## GaInSeTe (P-6m2, no. 187)
PET-OMat-S+D3(BJ) (machine-learned potential) results
Voigt–Reuss–Hill shear modulus: 14.56 GPa
Young's modulus E in the Hill approximation: 37.25 GPa
C11: 66.37 GPa
C12: 22.05 GPa
C13: 10.74 GPa
C33: 42.87 GPa